Simulation summary

[PBEsol] ThCr2Si2-type BaNi2As2, +3% uniaxial strain along [001], other dimensions held: mean distance to the nearest neighbour = 2.553 Å, shortest distance from Ni to its first shell of neighbours = 2.337 Å, longest distance from Ni to its first shell of neighbours = 2.337 Å
[PBE] rutile-type WO2, -0.8% biaxial strain in the (001) plane: density of states within about 0.2 eV of the Fermi level = 0.313 states/eV per atom, energy relative to the unstrained cell = 2.921 meV/atom, mean in-plane stress, positive in tension = -5.273 GPa